N occupying the oxygen site in underdense a-InGaZnO₄ (ρ = 5.24 g cm⁻³), O site with d(O–Ga) = 1.82 Å and d(O–In) = 2.15, 2.19 Å in the defect-free cell
functional: HISS
remark: a learned potential made the glass; not checked against measurements, and a related check on crystals missed; one site in one model
(-/+) level's depth below the conduction band minimum: 1.30 eV
(-/+) level relative to the valence band maximum: 2.14 eV